Computed values

LAK gives ZrCo2Si2 (#139) (remark: doubtful: it includes the strain energy of another functional's geometry) a formation energy per atom of -0.59 eV atom⁻¹.